Compound  Symmetry  Case  Functional  γ_surf [J/m^2]  observed
Ga4BiSb3  Pmn21  (210)-oriented surface  r2SCAN  0.43  -
ErScZr2Ru4  P4/mmm  (113) surface  r2SCAN  2.33  -
La4IrO7  C2/m  (111)-oriented surface  r2SCAN  0.88  -
hafnium tungstate (HfW2O8)  C2/c  (110)-oriented surface  r2SCAN  0.48  -
AgZnIn4  P4/nbm  (100)-oriented surface  r2SCAN  0.58  -
potassium thiogallate (KGaS2)  C2/c  (001)-oriented surface  r²SCAN+rVV10  0.37  -
2H-molybdenum disulfide  -  (0001)-oriented surface  r²SCAN+D4  0.16  -
wurtzite gallium arsenide  P63mc  (10-13)-oriented surface  r2SCAN  0.79  GaAs (F-43m): surface energy = 0.73 J/m² (single crystal, (110) face, indentation bend fracture)